G0W0@ωB97X-D3(BJ)//ωB97X-D3(BJ) predicts that gaseous SnMe3(NCO) (name: (isocyanato)trimethyltin) (remark: not checked against measurements) has an electron binding energy of occupied level 2, numbered downward from the highest with degenerate levels taken together of 11.2 eV, an electron binding energy of occupied level 3, numbered downward from the highest with degenerate levels taken together of 13.5 eV, an electron binding energy of occupied level 4, numbered downward from the highest with degenerate levels taken together of 14.4 eV, an electron binding energy of occupied level 5, numbered downward from the highest with degenerate levels taken together of 14.7 eV, an electron binding energy of occupied level 6, numbered downward from the highest with degenerate levels taken together of 15.1 eV and an electron binding energy of occupied level 7, numbered downward from the highest with degenerate levels taken together of 16.4 eV.
G0W0@ωB97X-D3(BJ)//ωB97X-D3(BJ) gives gaseous GaI3 (name: gallium triiodide) (remark: not checked against measurements) an electron binding energy of occupied level 2, numbered downward from the highest with degenerate levels taken together of 10.2 eV, an electron binding energy of occupied level 3, numbered downward from the highest with degenerate levels taken together of 10.9 eV, an electron binding energy of occupied level 4, numbered downward from the highest with degenerate levels taken together of 11.8 eV, an electron binding energy of occupied level 5, numbered downward from the highest with degenerate levels taken together of 14.7 eV, an electron binding energy of occupied level 6, numbered downward from the highest with degenerate levels taken together of 21.2 eV and an electron binding energy of occupied level 7, numbered downward from the highest with degenerate levels taken together of 21.9 eV.
G0W0@ωB97X-D3(BJ)//ωB97X-D3(BJ) gives gaseous AlH(NH3) (name: amminehydridoaluminium) (remark: not checked against measurements) an electron binding energy of occupied level 2, numbered downward from the highest with degenerate levels taken together of 10.9 eV, an electron binding energy of occupied level 3, numbered downward from the highest with degenerate levels taken together of 14.4 eV, an electron binding energy of occupied level 4, numbered downward from the highest with degenerate levels taken together of 18.3 eV and an electron binding energy of occupied level 5, numbered downward from the highest with degenerate levels taken together of 29.4 eV.
G0W0@ωB97X-D3(BJ)//ωB97X-D3(BJ) predicts that gaseous GaMe2Ph (name: dimethyl(phenyl)gallium) (remark: not checked against measurements) has an electron binding energy of occupied level 2, numbered downward from the highest with degenerate levels taken together of 9.6 eV, an electron binding energy of occupied level 3, numbered downward from the highest with degenerate levels taken together of 9.9 eV, an electron binding energy of occupied level 4, numbered downward from the highest with degenerate levels taken together of 12.0 eV, an electron binding energy of occupied level 5, numbered downward from the highest with degenerate levels taken together of 12.4 eV, an electron binding energy of occupied level 6, numbered downward from the highest with degenerate levels taken together of 12.8 eV and an electron binding energy of occupied level 7, numbered downward from the highest with degenerate levels taken together of 13.8 eV.
G0W0@ωB97X-D3(BJ)//ωB97X-D3(BJ) predicts that gaseous InCl2(NSi2H6) (name: dichloro(disilylamido)indium) (remark: not checked against measurements) has an electron binding energy of occupied level 2, numbered downward from the highest with degenerate levels taken together of 11.5 eV, an electron binding energy of occupied level 3, numbered downward from the highest with degenerate levels taken together of 11.8 eV, an electron binding energy of occupied level 4, numbered downward from the highest with degenerate levels taken together of 12.3 eV, an electron binding energy of occupied level 5, numbered downward from the highest with degenerate levels taken together of 12.4 eV, an electron binding energy of occupied level 6, numbered downward from the highest with degenerate levels taken together of 12.7 eV and an electron binding energy of occupied level 7, numbered downward from the highest with degenerate levels taken together of 12.8 eV.
G0W0@ωB97X-D3(BJ)//ωB97X-D3(BJ) gives gaseous Ga(NMe2)3 (name: tris(dimethylamido)gallium) (remark: not checked against measurements) an electron binding energy of occupied level 2, numbered downward from the highest with degenerate levels taken together of 8.8 eV, an electron binding energy of occupied level 3, numbered downward from the highest with degenerate levels taken together of 11.2 eV, an electron binding energy of occupied level 4, numbered downward from the highest with degenerate levels taken together of 12.9 eV, an electron binding energy of occupied level 5, numbered downward from the highest with degenerate levels taken together of 13.1 eV, an electron binding energy of occupied level 6, numbered downward from the highest with degenerate levels taken together of 13.6 eV and an electron binding energy of occupied level 7, numbered downward from the highest with degenerate levels taken together of 14.8 eV.
G0W0@ωB97X-D3(BJ)//ωB97X-D3(BJ) predicts that gaseous MgCp(NCO) (name: (cyclopentadienyl)(isocyanato)magnesium) (remark: not checked against measurements) has an electron binding energy of occupied level 2, numbered downward from the highest with degenerate levels taken together of 10.3 eV, an electron binding energy of occupied level 3, numbered downward from the highest with degenerate levels taken together of 13.6 eV, an electron binding energy of occupied level 4, numbered downward from the highest with degenerate levels taken together of 14.1 eV, an electron binding energy of occupied level 5, numbered downward from the highest with degenerate levels taken together of 14.3 eV, an electron binding energy of occupied level 6, numbered downward from the highest with degenerate levels taken together of 14.8 eV and an electron binding energy of occupied level 7, numbered downward from the highest with degenerate levels taken together of 15.3 eV.
G0W0@ωB97X-D3(BJ)//ωB97X-D3(BJ) gives gaseous TeH(NHMe) (name: hydrido(methylamido)tellurium) (remark: not checked against measurements) an electron binding energy of occupied level 2, numbered downward from the highest with degenerate levels taken together of 9.6 eV, an electron binding energy of occupied level 3, numbered downward from the highest with degenerate levels taken together of 11.3 eV, an electron binding energy of occupied level 4, numbered downward from the highest with degenerate levels taken together of 13.2 eV, an electron binding energy of occupied level 5, numbered downward from the highest with degenerate levels taken together of 14.5 eV, an electron binding energy of occupied level 6, numbered downward from the highest with degenerate levels taken together of 15.1 eV and an electron binding energy of occupied level 7, numbered downward from the highest with degenerate levels taken together of 16.3 eV.
G0W0@ωB97X-D3(BJ)//ωB97X-D3(BJ) predicts that gaseous GaBr3(thf) (name: tribromo(tetrahydrofuran)gallium) (remark: not checked against measurements) has an electron binding energy of occupied level 2, numbered downward from the highest with degenerate levels taken together of 10.4 eV, an electron binding energy of occupied level 3, numbered downward from the highest with degenerate levels taken together of 10.6 eV, an electron binding energy of occupied level 4, numbered downward from the highest with degenerate levels taken together of 10.8 eV, an electron binding energy of occupied level 5, numbered downward from the highest with degenerate levels taken together of 11.6 eV, an electron binding energy of occupied level 6, numbered downward from the highest with degenerate levels taken together of 11.9 eV and an electron binding energy of occupied level 7, numbered downward from the highest with degenerate levels taken together of 12.1 eV.
G0W0@ωB97X-D3(BJ)//ωB97X-D3(BJ) gives gaseous Ga(iPr)3 (name: triisopropylgallium) (remark: not checked against measurements) an electron binding energy of occupied level 2, numbered downward from the highest with degenerate levels taken together of 11.9 eV, an electron binding energy of occupied level 3, numbered downward from the highest with degenerate levels taken together of 12.0 eV, an electron binding energy of occupied level 4, numbered downward from the highest with degenerate levels taken together of 13.5 eV, an electron binding energy of occupied level 5, numbered downward from the highest with degenerate levels taken together of 13.9 eV, an electron binding energy of occupied level 6, numbered downward from the highest with degenerate levels taken together of 14.6 eV and an electron binding energy of occupied level 7, numbered downward from the highest with degenerate levels taken together of 15.0 eV.